First-principles data

Calculations on monoclinic (P21/c) Hf0.5Zr0.5O2 with Ga on 3.12% of the cation sites and F on 1.56% of the anion sites (stress-free, one quasi-random Zr16Hf15GaO63F cell) with DFT (LDA) (remark: not checked against measurements) yield an orientationally averaged ε∞ of 5.09.

With DFT-PBEsol, we obtain for Hf₀.₇₅Zr₀.₂₅O₂:Ge (Pca2₁, Ge on 3.12% of cation sites) (stress-free, Hf₂₃Zr₈GeO₆₄ SQS supercell, one configuration) (remark: not checked against measurements) an orientationally averaged ε∞ of 5.22.

Calculations on tetragonal (P42/nmc) HfO2 with N on 3.12% of the anion sites and H on 3.12% of the anion sites (stress-free, Hf32O60N2H2 cell) with DFT-PBEsol (remark: not checked against measurements) yield an orientationally averaged ε∞ of 5.34.

With DFT (LDA), we obtain for Pca2₁ ZrO₂ with Ge on 6.25% and Ti on 6.25% of the cation sites (stress-free, Zr₂₈Ge₂Ti₂O₆₄ SQS supercell, one configuration) (remark: not checked against measurements) an orientationally averaged ε∞ of 5.57.